Simulation summary

Calculations on the (11-20) surface plane of MgSc2MnO6 (R-3, #148) (7.9 Å film) with CHGNet 0.3.0 (machine-learned potential) yield a surface energy of 1.0 J/m2.
Calculations on the (1 1 0) surface plane of LiNi2Si (Fm-3m, #225) (7.7 Å film) with mBEEF (remark: doubtful: it includes the strain energy of another functional's geometry) yield a surface energy of 1.4 J/m2.
With DFT (PBEsol), we obtain for the (11-20) surface plane of Mg2Cd3SSe4 (R3m, #160) (4.2 Å film) a surface energy of 0.4 J/m2.
With N12, we obtain for the (10-10) surface plane of Pt3Cu (R-3m, #166) (4.7 Å film) (remark: doubtful: it includes the strain energy of another functional's geometry) a surface energy of 1.9 J/m2.
With EAM (force field), we obtain for the (0 1 0) surface plane of PdAu4Al (Amm2, #38) (6.0 Å film) a surface energy of 1.1 J/m2.
With r2SCAN+SOC, we obtain for the (0 1 0) surface plane of Y6BS5 (C2/m, #12) (11.6 Å film) (remark: doubtful: it includes the strain energy of another functional's geometry) a surface energy of 1.1 J/m2.
Calculations on the (10-10) surface of PdTl2F6 (P-3m1) (10.2 Å film) with hybrid DFT (HSE06) yield a surface energy of 0.1 J/m2.
With SCAN+rVV10, we obtain for the (1 0 0) surface plane of K2PdS2 (Immm, #71) (9.0 Å film) (remark: doubtful: it includes the strain energy of another functional's geometry) a surface energy of 1.1 J/m2.